formula, symmetry, system, functional, remark, result
O1 S3 Ti2, Amm2, -, SevenNet-l3i5 (machine-learned potential), doubtful: the cell and its end members may not have kept one structure, mixing energy relative to TiO2 and TiS2 in the P42/mnm structure 59.93 meV per atom
Si2 Ti1 Zr1, P2_1/m, "Zn incorporated on the Si sublattice (next to 2 Si, 4 Ti and 3 Zr), doped with 25% zinc, biaxially strained by +1% in the ordered crystal's own (100) plane", LDA, -, mean density of states in a window of roughly ±0.4 eV centred on EF 0.599 states/eV per atom